Simulation summary

r2SCAN+rVV10 predicts that CrCu2Te4 (space group I-42m, no. 121) has a Cu 3d partial density of states at the Fermi level per eV per Cu atom of 0.19, a Cr 3d partial density of states at the Fermi level per eV per Cr atom of 0.43, a Te 5s partial density of states at the Fermi level per eV per Te atom of 0.004 and a Te 5p partial density of states at the Fermi level per eV per Te atom of 0.46.
DFT-r2SCAN gives Y4ScSe5 (space group I4/m) an Y 4d partial density of states at the Fermi level per eV per Y atom of 0.78, a Sc 3d partial density of states at the Fermi level per eV per Sc atom of 1.25 and a Se 4p partial density of states at the Fermi level per eV per Se atom of 0.074.
DFT-r2SCAN predicts that V3Rh5Pd (space group P63/mcm) has a V 3d partial density of states at the Fermi level per eV per V atom of 1.04, a Rh 4d partial density of states at the Fermi level per eV per Rh atom of 0.60 and a Pd 4d partial density of states at the Fermi level per eV per Pd atom of 0.41.
DFT-r2SCAN predicts that Pd12WZn3 (space group P4/mmm, no. 123) has a W 5d partial density of states at the Fermi level per eV per W atom of 0.61, a Pd 4d partial density of states at the Fermi level per eV per Pd atom of 0.69 and a Zn 3d partial density of states at the Fermi level per eV per Zn atom of 0.012.
DFT-r2SCAN gives Ca3Ni2Ge7 (space group Cmmm) a Ca 3d partial density of states at the Fermi level per eV per Ca atom of 0.29, a Ni 3d partial density of states at the Fermi level per eV per Ni atom of 0.51, a Ge 4s partial density of states at the Fermi level per eV per Ge atom of 0.072 and a Ge 4p partial density of states at the Fermi level per eV per Ge atom of 0.40.
r2SCAN+rVV10 gives Mn2PdTe4 (space group Fd-3m) a Mn 3d partial density of states at the Fermi level per eV per Mn atom of 0.23, a Pd 4d partial density of states at the Fermi level per eV per Pd atom of 0.41, a Te 5s partial density of states at the Fermi level per eV per Te atom of 0.018 and a Te 5p partial density of states at the Fermi level per eV per Te atom of 0.43.
DFT-r2SCAN gives F4YbZn (space group P21/c, no. 14) an Yb 5d partial density of states at the Fermi level per eV per Yb atom of 0.013, an Yb 4f partial density of states at the Fermi level per eV per Yb atom of 5.47, a Zn 3d partial density of states at the Fermi level per eV per Zn atom of 0.001 and a F 2p partial density of states at the Fermi level per eV per F atom of 0.015.
DFT-r2SCAN gives Co12Mg2P7 (space group P-6, no. 174) a Co 3d partial density of states at the Fermi level per eV per Co atom of 0.58 and a P 3p partial density of states at the Fermi level per eV per P atom of 0.17.
DFT-r2SCAN gives BiO2 (space group R3m) a Bi 6s partial density of states at the Fermi level per eV per Bi atom of 0.093, a Bi 6p partial density of states at the Fermi level per eV per Bi atom of 0.009 and an O 2p partial density of states at the Fermi level per eV per O atom of 0.16.
DFT-r2SCAN predicts that Ca2La3Pt2 (space group C2/m, no. 12) has a Ca 3d partial density of states at the Fermi level per eV per Ca atom of 0.35, a La 5d partial density of states at the Fermi level per eV per La atom of 0.93, a La 4f partial density of states at the Fermi level per eV per La atom of 0.081 and a Pt 5d partial density of states at the Fermi level per eV per Pt atom of 0.086.
DFT-r2SCAN predicts that Co2Pd (space group Pnma) has a Co 3d partial density of states at the Fermi level per eV per Co atom of 0.60 and a Pd 4d partial density of states at the Fermi level per eV per Pd atom of 0.23.
DFT-r2SCAN gives In5Pt2Ti4 (space group P2/m, no. 10) a Ti 3d partial density of states at the Fermi level per eV per Ti atom of 0.62, a Pt 5d partial density of states at the Fermi level per eV per Pt atom of 0.21, an In 5s partial density of states at the Fermi level per eV per In atom of 0.024 and an In 5p partial density of states at the Fermi level per eV per In atom of 0.11.